Computed values

Task: estimate the hybrid DFT (HSE06) result for an adatom of Al on free-standing puckered monolayer SnS (remark: such sites, shapes and spins missed their lab check).
Answer: height of the Al atom above the sheet's outer atomic plane (charge +1) 1.42 Å, Bader charge of the Al atom (charge +1) 0.85 e, net spin moment (charge 0) 1 μB, distance from the Al atom to its nearest neighbour, S (charge 0) 2.39 Å, height of the Al atom above the sheet's outer atomic plane (charge 0) 1.54 Å and Bader charge of the Al atom (charge 0) 0.63 e